Simulation summary

Q: What does HSE06 hybrid DFT give for an oxygen divacancy in α-quartz silicon dioxide [#154] (net spin moment: 1 μB for charge +1, 0 μB for charge 0, metastable defect configuration for charge 0) (remark: one charge is never the lowest (negative U); such barriers missed their lab check, and real ones can be far lower)?
A: The classical barrier to electron trapping by the defect in charge state +1, from configuration-coordinate curves is 0.41 eV and the nonradiative electron capture barrier in the Marcus approximation, charge state +1 before capture is 0.33 eV.

Q: What does r²SCAN ΔSCF on r²SCAN+rVV10 geometries give for a Cl atom (bonded to Si of the surface; Cl-surface Si 2.11 Å) of reacted Cl2 (split into 2 × Cl (on Si)) on (2×1)-reconstructed Si<sub>0.5</sub>Ge<sub>0.5</sub>(100) with each dimer atom capped by a single Cl (θ = 0.82 nm⁻²) (remark: not checked against measurements; one random arrangement of the alloy; other products may be lower)?
A: The ΔBE(Cl 2p3/2) vs. Cl bonded to Cl in Cl<sub>2</sub>(g) is -3.21 eV, the initial-state Cl 2p3/2 CLS vs Cl bonded to Cl in Cl<sub>2</sub>(g) is -0.16 eV and the final-state contribution to the Cl 2p3/2 core-level shift relative to Cl bonded to Cl in gas-phase Cl<sub>2</sub> is -3.05 eV.

Task: estimate the r²SCAN+rVV10 result for the band of the rock of CH3 bonded to Si (mixed with the antisymmetric Si-C stretch of CH3 bonded to Si; the 2nd highest in wavenumber of 3 such; 2 modes per cell) at the reacting site after the step O-H* + SiMe3(NMe2) → O-SiMe3* + HNMe2 on Si(111) with a full monolayer of OH groups in on-top sites (supercell cross-section 1.2 nm²) (remark: not checked against measurements; an idealized termination; the product may have lower forms).
Answer: absolute IR intensity A per cell (E-field perpendicular to the surface) 0.2 km/mol

Q: What does RPBE ΔSCF on r²SCAN+rVV10 geometries give for a Si atom (bonded to H and 3 N) of intact adsorbed SiH(NMe2)3 on bare (001) surface of C54-TiSi<sub>2</sub> (θ = 0.64 nm⁻²) (remark: its lab check passed, but had no case like this; the thin slab distorts; the surface is metastable, as it has a lower form; the hole is probably overscreened in this small cell)?
A: The Si 2p3/2 core-level binding energy (CLBE, Fermi-level reference, aligned to one measured peak) is 101.94 eV and the Si 2p3/2 CLS relative to the substrate component is 2.86 eV.

Q: What does rev-vdW-DF2 give for SiCl overlayer on Ti<sub>5</sub>Si<sub>3</sub>(0001) with both Si and Ti exposed (cell cross-section 1.44 nm^2) (remark: the program warned about an electronic state)?
A: The work function at an adsorbate density of 0.7 nm⁻² is 4.78 eV, the average net Bader charge on each adsorbate at 0.7 nm^-2 is -0.94 e, the work function at an adsorbate density of 2.1 nm⁻² is 4.63 eV, the average net Bader charge on each adsorbate at 2.1 nm^-2 is -0.73 e, the work function at an adsorbate density of 11.1 nm⁻² is 5.30 eV and the average net Bader charge on each adsorbate at 11.1 nm^-2 is -0.26 e.

Task: estimate the LC-ωPBE-D3(BJ)/SMD//B3LYP-D4 result for OH⁻-mediated Si–N bond breaking in the Si(OH)<sub>3</sub>-NHSiH<sub>3</sub> cluster model of silicon nitride in water (with 2 extra explicit water molecules and 1 M etchant, via an associative route other than the lowest route identified) (remark: this method missed its lab check; ωB97M-V's Si-N barriers are far below those from measured etch rates).
Answer: overall free-energy barrier ΔG‡ (25 °C, largest climb from the reactants or any earlier minimum) 58.2 kJ mol⁻¹

Task: estimate the r²SCAN molecular dynamics result for the recoil ejection of Zn from the surface of rearranged form of amorphous InGaZnO4 with OH, then modified (OH replaced by Br: 3.4 per nm²) (kick along the outward normal to the Zn atom, which has 3 Zn-O and 1 Zn-Br bonds to the surface and lies 1.80 Å below the highest atom, 1.16 nm² cell at 0 K, one trajectory after a recoil of 13.34 eV) (remark: a learned potential made the glass).
Answer: upward displacement of the Zn atom at 8.54 fs 0.53 Å, upward displacement of the Zn atom at 17.52 fs 1.06 Å, upward displacement of the Zn atom at 26.52 fs 1.54 Å, upward displacement of the Zn atom at 37.02 fs 2.06 Å, upward displacement of the Zn atom at 47.52 fs 2.54 Å and upward displacement of the Zn atom at 59.52 fs 3.05 Å

Task: estimate the B3LYP-D4/C-PCM result for the first intermediate in the aqueous cleavage of the Si-Si bond of SiF3-SiH3 (a cluster model of silicon) by OH⁻ with N(CH3)4⁺ (3 further explicit waters, etchant at 1 mol/L, its parts already together, associative path; at this point: adduct).
Answer: Si(central)–Si(leaving) bond length 2.354 Å, d(Si–O) of the new bond 1.668 Å and angle θ between the newly formed bond and the bond to the leaving group (LG) 126 deg